{"compound": "Pd3P", "space_group": "Pnma", "system": "(010) surface, 3.7 Å film", "method": "DFT-r2SCAN", "remark": "doubtful: it includes the strain energy of another functional's geometry", "surface energy σ [J/m2]": 1.40}
{"compound": "CdSnAs2(11-20)", "space_group": "R-3m", "system": "slab thickness = 8.0 Å", "method": "PET-OMAD-S (machine-learned potential)", "surface energy σ [J/m2]": 0.58}
{"compound": "CsCl-type NiMn(110)", "system": "slab thickness = 4.1 Å", "method": "DFT-PBE", "remark": "doubtful: it includes the strain energy of another functional's geometry", "surface energy σ [J/m2]": 1.72}
{"compound": "PtNi2CuAl6(11-20)", "space_group": "P3m1", "system": "slab thickness = 4.1 Å", "method": "EAM (force field)", "surface energy σ [J/m2]": 1.12}
{"compound": "Li4WO4", "space_group": "I4/m", "system": "(101) surface, 5.8 Å film", "method": "SevenNet-0+D3(BJ) (machine-learned potential)", "surface energy σ [J/m2]": 0.62}
{"compound": "CaHF(110)", "space_group": "F-43m", "system": "slab thickness = 5.7 Å", "method": "PET-MAD-S 1.6 (machine-learned potential)", "surface energy σ [J/m2]": 0.71}
{"compound": "MgMnGe", "space_group": "P4/nmm", "system": "(100) surface, 7.8 Å film", "method": "RPBE", "remark": "doubtful: it includes the strain energy of another functional's geometry", "surface energy σ [J/m2]": 1.13}
{"compound": "GaAlSb2", "space_group": "R3m", "system": "(11-20) surface, 8.6 Å film", "method": "DFT-PBE", "remark": "doubtful: it includes the strain energy of another functional's geometry", "surface energy σ [J/m2]": 0.51}